Compound	Space group	Theory	Magnetic moment per atom [μB per atom]
orthorhombic In₂RhY	Cmcm	r²SCAN	0.00
orthorhombic lithium manganese(III) oxide	Pnnm	r2SCAN+U+rVV10	0.00
rhombohedral Mo₆BaS₈	R3̄	r²SCAN	0.13
triclinic RbMn₂O₄H	P1̄	r2SCAN+U+rVV10	0.00
orthorhombic VCuCs₂Te₄	Fddd	PBE	0.00
orthorhombic NiNbP₂	Pnma	PBE	0.00
monoclinic RuNi₃Li₂O₈	Cm	r2SCAN+U	0.14
hexagonal barium magnesium orthosilicate	P6₃	PBE	0.00
(CO2)(BrCl)	P21	HSE06+D3	0.00
tetragonal Ru₂BaP₂	I4/mmm	r2SCAN+rVV10	0.00
monoclinic Cu₂GeO₄	C2/m	r²SCAN	0.00
orthorhombic As₄S	Cmcm	r²SCAN	0.00